Calculated properties

an O vacancy near the interface of orthorhombic Hf0.5Zr0.5O2(100) on amorphous SiO2 (0.7 Å into the orthorhombic Hf0.5Zr0.5O2 from interface 1, at a site bonded to 1 Hf + 1 Zr, Fermi level at the VBM of orthorhombic Hf0.5Zr0.5O2, against O2 molecules) was studied in r2SCAN (remark: one site in one model; a lower state of another sort isn't counted; not checked against measurements), where its ΔH$_f$ (q = +2) equals -1.04 eV.
Within HISS, interstitial O near the interface of amorphous Al2O3 on β-Ga2O3(-201) (0.7 Å into the β-Ga2O3 from interface 1, bonded to 3 Ga at charge +1, bonded to 3 Ga at charge -2, Fermi level at the VBM of β-Ga2O3, against O2 molecules) (remark: one site in one model; not converged with the cell's size; its depth differs with its charge; not checked against measurements) is found to have a ΔH$_f$ (q = -2) of 9.98 eV.
interstitial H near the interface of HfO2 on GaAs(110) (5.4 Å into the amorphous HfO2 from interface 1, the upper (110) face of GaAs against HfO2, bonded to 1 O at charge +1, bonded to 2 Hf at charge -1, Fermi level at the VBM of GaAs, against H2 molecules) was studied in HISS (remark: one site in one model; not checked against measurements), where its ΔH$_f$ (q = +1) equals 0.34 eV and its ΔH$_f$ (q = -1) equals 0.85 eV.
AlH(CH3)2Cl adsorbed on Al-terminated NiAl(100) was studied in optB88-vdW//rev-vdW-DF2 (remark: the same calculation in rev-vdW-DF2 missed its lab check; a bond is so stretched that an adsorbate may be little more than its pieces; some starts fell apart, so it may be short-lived), where its E$_f$ (vs. Al(s), CH$_4$(g), HCl(g), H$_2$(g)) equals -2.52 eV.
SiCl$_2$CH$_3$ on the Co/Si-terminated (110) surface of CoSi$_2$ was studied in rev-vdW-DF2 (remark: this method missed its lab check), where its formation energy relative to CH$_4$(g), SiH$_4$(g), HCl(g) and H$_2$(g) equals -2.53 eV.
Within optB88-vdW//rev-vdW-DF2, SiH$_2$Cl on Si-terminated tetragonal MoSi$_2$(112) with 6.5 preadsorbed Br atoms per nm² (1.24 nm² of surface per periodic cell) (remark: the same calculation in rev-vdW-DF2 missed its lab check on clean surfaces; the surface itself rearranges; the layer rearranges into a higher form than its reference, and a lower one may exist; the layer has a lower arrangement that the search missed) is found to have a ΔE$_{form}$ with SiH$_4$, HCl and H$_2$ gases as the energy reference of -0.93 eV.
Within r2SCAN, interstitial C near the polar-face SiO$_2$/4H-SiC interfaces, model 3 (0.6 Å into the amorphous SiO2 from interface 2, the C face, (000-1), of 4H-SiC against SiO2, bonded to 1 C + 1 O at charge +2, bonded to 1 C + 1 H + 1 O + 1 Si at charge -2, Fermi level at the VBM of 4H-SiC, against graphite) (remark: one site in one model; includes a wider rearrangement of the stack; the defect moves or rebonds away from this site; not checked against measurements) is found to have a ΔH$_f$ (q = -1) of 4.72 eV and a ΔH$_f$ (q = -2) of 7.45 eV.
Within HISS, oxygen vacancy near the a-La$_2$O$_3$/a-SiO$_2$ interface (distance to interface 2 = 5.8 Å, in a-SiO$_2$, Si coordination number 2, E$_F$ − E$_{VBM}$(a-La$_2$O$_3$) = 0, μ from the O$_2$ molecule) (remark: one site in one model; includes a wider rearrangement of the stack; not converged with the cell's size; an unsure charge correction; not checked against measurements) is found to have a ΔH$_f$ (q = +2) of -0.71 eV.
CH$_3$CH$_2$CH$_2$C on the (100) surface of iridium was studied in RPBE//rev-vdW-DF2 (remark: the same calculation in rev-vdW-DF2 missed its lab check), where its formation energy (reference species: CH$_4$(g), H$_2$(g)) equals 3.04 eV.
Within HISS, O_i defect in amorphous In-Zn oxide, cation ratio In:Zn = 5:1 (at a site where it rests at charge 0 as a peroxide ion, with O bonded to Zn at 2.02 Å, Zn at 2.04 Å, In at 2.26 Å, and O bonded to In at 2.14 Å, In at 2.15 Å, Fermi level at the conduction band minimum, against ½O2) (remark: a learned potential made the glass; not checked against measurements, and a related check on crystals missed; one site in one model; includes a lasting rearrangement of the glass) is found to have a charged-state formation energy (q = 0) of 0.94 eV and a charged-state formation energy (q = -2) of -1.38 eV.
Ru(C6H6) adsorbed on Al/Ru-terminated RuAl(110) was studied in r²SCAN+rVV10//rev-vdW-DF2 (remark: the same calculation in rev-vdW-DF2 missed its lab check; the slab's lower magnetic state isn't used), where its E$_f$ [reference phases: Ru(s), CH$_4$(g), H$_2$(g)] equals 6.47 eV.
SiI2N(C(CH3)(NCH(CH3)2))(CH(CH3)2) adsorbed on Ni/Si-terminated NiSi(010) (axes b < a < c) was studied in rev-vdW-DF2 (remark: this method missed its lab check; some starts fell apart, so it may be short-lived), where its formation energy relative to CH$_4$(g), NH$_3$(g), SiH$_4$(g), HI(g) and H$_2$(g) equals 2.44 eV.
AlCpCl adsorbed on Al-terminated Ni2Al3(10-11) was studied in RPBE//rev-vdW-DF2 (remark: the same calculation in rev-vdW-DF2 missed its lab check), where its E$_f$ (vs. Al(s), CH$_4$(g), HCl(g), H$_2$(g)) equals 4.87 eV.
Within rev-vdW-DF2, CH$_2$CC on the Si/Ti-terminated (0001) surface of Ti$_5$Si$_3$ (remark: this method missed its lab check; the program warned about an electronic state) is found to have a formation energy (reference species: CH$_4$(g), H$_2$(g)) of 2.48 eV.
interstitial H near the interface of Al2O3 on As-terminated GaAs(001) (7.3 Å into the GaAs from interface 2, the lower As-terminated (001) face of GaAs against Al2O3, bonded to 1 As + 1 Ga at charge +1, bonded to 1 Ga at charge -1, Fermi level at the VBM of GaAs, against H2 molecules) was studied in r2SCAN (remark: one site in one model; its depth differs with its charge; not checked against measurements), where its ΔH$_f$ (q = -1) equals 2.17 eV.
Within HISS, O interstitial adjacent to the As-terminated In$_{0.5}$Ga$_{0.5}$As(001)/Al$_2$O$_3$ interface (5.2 Å into the amorphous Al2O3 from interface 2, the lower As-terminated (001) face of In0.5Ga0.5As against Al2O3, bonded to 3 Al at charge -2, Fermi level at the VBM of In0.5Ga0.5As, against O2 molecules) (remark: one site in one model; not checked against measurements) is found to have a ΔH$_f$ (q = -2) of -2.68 eV.